(2×1)-reconstructed Si(100) carrying one H on every dimer atom, etch step (*O)2(*SiH)SiF + HF(g) → (*O)2SiF2 + *SiH2 (HF breaking the Si-Si dimer bond; O inserted in two of its back bonds), simulation cell with a 1.18 nm² cross-section parallel to the surface; r2SCAN+rVV10 (remark: this method missed its lab check on barriers); forward activation barrier starting from the adsorbed reactant 1.53 eV; transition-state energy relative to the separated reactants 1.24 eV; energy barrier for the back reaction 3.23 eV
amorphous SiO2 with 4.1 OH per nm², reaction OH* + nPrCOOH → C4H7O2* + H2O (nPrCOOH = butanoic acid), 1.45 nm² cell; rev-vdW-DF2//r2SCAN+rVV10 (remark: r2SCAN+rVV10 missed its lab check on barriers; one patch of a glass that a learned potential made; the slab has a lower form); E$_{TS}$ − E$_{IS}$, with the adsorbed state as initial state (IS) 1.06 eV; transition-state energy relative to the separated reactants -0.18 eV
otherwise clean Ge(001)-2×1, with its top layer of Si, reaction Cl* + H* → HCl(g) (recombinative desorption) at the two atoms of one dimer (Si-Cl and Si-H), 2.56 nm² cell; HSE06-D3(BJ)//r2SCAN+rVV10 (remark: r2SCAN+rVV10 missed its lab check on barriers; no saddle was found); energy barrier 2.85 eV